DFT results

| formula | space group | case | functional | remark | result | experiment |
|---|---|---|---|---|---|---|
| AgAu2 | Cmcm | +0.5% biaxial strain in the (001) plane | DFT-PBE | - | longest Ag–X distance (X = first-shell neighbor) 2.942 Å; relative change in the (001) interplanar spacing -0.743 % | - |
| In6GaP7 | R3m | - | DFT-PBEsol | - | lowest optical-branch frequency at the BZ center (negative for an imaginary mode) 31.05 1/cm | - |
| BiHfSrKO6 | F-43m | under biaxial strain of +1.5% in the (111) plane | DFT-PBE | doubtful | harmonic average of the effective mass of holes over crystal directions 1.429 m₀ | - |
| NbHfSrPbO6 | F-43m | - | DFT-PBE | - | DOS near E_F (about ±0.2 eV) 0.360 states/eV per atom | - |
| VMnAsP | P3m1 | pressurized to 1.5 GPa | DFT (LDA) | - | magnetic moment per atom 0.33 Bohr magnetons per atom | - |
| TiZr3C4 | Pm-3m | - | DFT-r2SCAN | - | formation energy -1.00 eV per atom | - |
| CaF2 | Fm-3m | +1.5% uniaxial strain along [110] | DFT-r2SCAN | - | lowest optical-branch frequency at the BZ center (negative for an imaginary mode) 256.9 1/cm | - |
| InCuLi2 | Fm-3m | - | DFT-r2SCAN | - | formation energy -0.14 eV per atom | - |
| BiNb6Sb | Pm-3 | - | PET-OMAD-S (machine-learned potential) | - | lowest optical-branch frequency at the BZ center (negative for an imaginary mode) 93.14 1/cm | - |
| B2 CoAl | Pm-3m | - | DFT-PBE | - | density ρ 6.117 g cm⁻³; avg. NN distance r_NN 2.474 Å; lattice constant a 2.857 Å; average Al-site bond length (8 nearest neighbors) 2.474 Å | density 6.04 g/cm³, a = 2.863 Å (B2) |
| tetragonal TiPbO3 | P4mm | ε_[110] = -1.5%, uniaxial | DFT-PBE | - | low-frequency dielectric constant 31.1 | unstrained TiPbO3 (perovskite, P4mm): static permittivity 200 (approximate value) |
| NiAl5 | C2/m | -4.5% uniaxial strain along [100] | DFT-PBE | - | DOS near E_F (about ±0.2 eV) 0.345 states/eV per atom; ΔE vs. the undeformed cell 9.585 meV per atom; σ (uniaxial, tension positive) -5.108 GPa | - |
| InSc3N4 | Pm-3m | - | DFT (LDA) | - | formation energy -1.69 eV per atom | - |
| ZrCoN2Cl | F222 | under biaxial strain of +3.6% in the (001) plane | DFT-PBEsol | - | average volume per atom 15.2 Å³/atom | - |
| GeSi11 | C2 | - | DFT-PBEsol | doubtful: it includes the strain energy of another functional's geometry | formation energy 0.00 eV per atom | - |
| CdHg2Te3 | C2 | under biaxial strain of +2.4% in the (001) plane | DFT-PBEsol | - | theoretical direct band gap 0.754 eV | - |
| SnS2 | - | sheet, +3% biaxial strain in its plane | PET-OMat-S (machine-learned potential) | - | lowest optical-branch frequency at the BZ center (negative for an imaginary mode) 181.0 1/cm | - |
| AlIn6Sb7 | Cm | - | SCAN | doubtful: it includes the strain energy of another functional's geometry | formation energy -0.17 eV per atom | - |
| MnNaP | P4/nmm | - | DFT-r2SCAN | doubtful | formation energy -0.48 eV per atom | - |
| IrCeAs | P63/mmc | - | MS2 | doubtful: it includes the strain energy of another functional's geometry | formation energy -0.98 eV per atom | - |
| AlInMn4B4 | Cmmm | - | DFT-r2SCAN | - | magnetic moment per atom 0.61 Bohr magnetons per atom | - |
| L12 Zn3Mn | - | AFM, alternating (110) planes | DFT-PBE | - | DOS near E_F (about ±0.4 eV) 0.447 states/eV per atom; largest on-site spin moment 3.061 μ_B; E − E_FM (FM-initialized reference) -31.20 meV per Mn atom | Zn3Mn (α): ordered moment 2.5 μB (for Mn, neutron diffraction) |
| TaHfN2 | C2/m | - | DFT-PBEsol | - | average Ta-site bond length (6 nearest neighbors) 2.237 Å | - |
| SiSn | R-3m | under biaxial strain of +2% in the (11-20) plane | TPSS | without LO-TO splitting | highest Γ-point phonon frequency 416 1/cm | - |